Calculated properties

Compound, Case, Theory, Remark, Result
amorphous In-Ga-Zn oxide (In:Ga:Zn = 3:1:1), "In atom (bonded to 5 O; 3.90 Å from the defect) at an O vacancy holding two H (charge 0; as two H on metals; the missing O was bonded to 2 In and 1 Ga; nearest metals In at 1.8 Å, Ga at 2.0 Å, In at 2.9 Å, Zn at 3.1 Å and In at 3.3 Å)", HSE06 on r2SCAN geometries, "such values missed their lab check, which had only other elements; a learned potential made the glass; includes a lasting rearrangement of the glass", ¹¹⁵In nuclear quadrupole coupling constant (C_Q) -273 MHz
amorphous indium-gallium oxide (1:1 In:Ga), "In atom (bonded to 5 O; 3.57 Å from the defect) at an O vacancy (charge 0; the missing O was bonded to 1 In and 2 Ga; nearest metals Ga at 1.4 Å, In at 1.9 Å, Ga at 2.2 Å, In at 3.6 Å and Ga at 3.7 Å)", LAK on r2SCAN geometries, "such values missed their lab check, which had only other elements; a learned potential made the glass", ¹¹⁵In nuclear quadrupole coupling constant (C_Q) -250 MHz
In2O3 in the amorphous state, "In atom (bonded to 6 O; 3.30 Å from the defect) at an O vacancy holding one H (charge +1; as H on metal; the missing O was bonded to 4 In; nearest metals In at 2.3 Å, In at 2.4 Å, In at 2.5 Å, In at 2.5 Å and In at 3.0 Å)", LAK on r2SCAN geometries, "such values missed their lab check, which had only other elements; a learned potential made the glass", ¹¹⁵In nuclear quadrupole coupling constant (C_Q) -311 MHz
amorphous indium-zinc oxide (5:1 In:Zn), "In atom (neighbours O at 2.09, 2.14, 2.19 and 2.30 Å; H at 1.75 Å; nearest metal Zn at 3.22 Å; 1.75 Å from the defect) at an O vacancy holding two H (charge 0; as two H on metals; the missing O was bonded to 3 In; nearest metals In at 2.0 Å, In at 2.3 Å, In at 2.5 Å, Zn at 2.9 Å and In at 3.4 Å)", HSE06 on r2SCAN geometries, "such values missed their lab check, which had only other elements; a learned potential made the glass", ¹¹⁵In nuclear quadrupole coupling constant (C_Q) -316 MHz; quadrupolar asymmetry parameter ηQ 0.41
amorphous In-Zn oxide (In:Zn = 1:1), "In atom (bonded to 6 O; 3.43 Å from the defect) at interstitial H (charge -1; as H on metal; nearest metals Zn at 1.7 Å, Zn at 1.7 Å, Zn at 2.1 Å, In at 3.4 Å and Zn at 3.5 Å)", r2SCAN, "such values missed their lab check, which had only other elements; a learned potential made the glass; usually not the lowest form at this charge; includes a lasting rearrangement of the glass", ¹¹⁵In nuclear quadrupole coupling constant (C_Q) 231 MHz; quadrupolar asymmetry parameter ηQ 0.56
amorphous oxide with a metal composition of In:Ga:Zn = 10:1:1, "In atom (bonded to 6 O at 2.14 to 2.39 Å), undefected host, quenched structure no. 5", HSE06 on r2SCAN geometries, "such values missed their lab check, which had only other elements; a learned potential made the glass", ¹¹⁵In nuclear quadrupole coupling constant (C_Q) -121 MHz
amorphous In-Ga-Zn oxide (In:Ga:Zn = 5:1:3), "In atom (bonded to 5 O; 3.75 Å from the defect) at an O vacancy (charge +2; the missing O was bonded to 1 In and 3 Zn; nearest metals Zn at 2.2 Å, In at 2.2 Å, Zn at 2.3 Å, Zn at 2.3 Å and In at 2.8 Å)", LAK on r2SCAN geometries, "such values missed their lab check, which had only other elements; a learned potential made the glass", ¹¹⁵In nuclear quadrupole coupling constant (C_Q) -132 MHz
amorphous oxide with a metal composition of In:Ga:Zn = 1:4:1, "In atom (bonded to 6 O; 3.72 Å from the defect) at interstitial H (charge -1; as H on metal; nearest metals In at 1.8 Å, In at 3.0 Å, Ga at 3.1 Å, Ga at 3.2 Å and Ga at 3.2 Å)", r2SCAN, "such values missed their lab check, which had only other elements; a learned potential made the glass; usually not the lowest form at this charge; includes a lasting rearrangement of the glass", ¹¹⁵In nuclear quadrupole coupling constant (C_Q) -135 MHz; quadrupolar asymmetry parameter ηQ 0.86